Simulation summary

In₅As₃Se₃ (space group Pmm2)
functional: G0W0 from r²SCAN (with r²SCAN's spin-orbit coupling added)
calculated minimum direct band gap (G0W0+SOC): 1.03 eV
calculated offset of the smallest direct gap above the band gap in G0W0 with SOC: 0.03 eV

Ta5W (space group C2/m)
functional: DFT (r2SCAN)
calculated density: 17.07 g/cc
energy above the lowest-energy combination of other phases: 11 meV per atom
cohesive energy Ec: 7.99 eV/atom
density of states at the Fermi level: 1.03 per eV per atom

BaAs2O6 (space group C2/c)
functional: DFT (r2SCAN)
ΔEf: -1.90 eV/atom

AgCuAl2Te4 (space group I-4), no spin
functional: HSE06+D3
cell volume per atom: 27.7 Å3/atom